DFT results

crystal  space group  case  functional  remark  result
Ti₃PbO₇  No. 11  Pb-site Bi, in the growth that favours it most  r2SCAN with HSE06 band edges  further charges may be stable  formation energy with Fermi level at valence band top (charge +1) -2.26 eV
NdPS  Pnma  N on S's site, site 4c at 0.01 0.25 0.32, in the growth that favours it most  r2SCAN with HSE06 band edges  further charges may be stable  formation energy with Fermi level at valence band top (charge +1) 3.39 eV; formation energy with Fermi level at valence band top (charge -1) 2.90 eV
rock salt YN  No. 225  N-site S  r2SCAN with HSE06 band edges  further charges may be stable  transition level above valence band (+1/0) 1.10 eV; transition level below conduction band (+1/0) 0.00 eV
BeFr₂H₄  No. 62  -  DFT (r2SCAN)  -  formation energy -0.33 eV/atom
C4H20MnN4O18V6  P-1  (001) surface, ending in O (out of V2OH) over V, half a plane of O, O, OH, OH2, CH, V2H (out of V2OH) and CNH  r2SCAN+U+rVV10  -  surface energy 0.46 J/m2
(101) tetragonal Ni₂BaAs₂ surface  No. 139  As termination above Ni  DFT (r2SCAN)  -  outer atoms move out from slab middle (As) 0.05 Å
Sn₂ZnMgAs₄  No. 82  Mg vacancy  r2SCAN+rVV10 with HSE06 band edges  further charges may be stable  zero phonon line (electron capture at charge +1) 0.56 eV; relaxation energy (electron capture at charge +1) 0.20 eV; mean phonon energy (electron capture at charge +1) 17 meV; lower bound on the Huang Rhys factor (electron capture at charge +1) 11.9; classical barrier to nonradiative capture (electron capture at charge +1) 0.16 eV; emission peak if radiative (electron capture at charge +1) 0.36 eV
rock-salt SrO  Fm-3m  O vacancy  r2SCAN with HSE06 band edges  further charges may be stable  transition level above valence band (+2/+1) 2.20 eV; transition level below conduction band (+2/+1) 2.60 eV; transition level above valence band (+1/0) 3.94 eV; transition level below conduction band (+1/0) 0.86 eV